DFT results

[PBEsol] WMoRu4Rh2 (Amm2): incompressibility = 328 GPa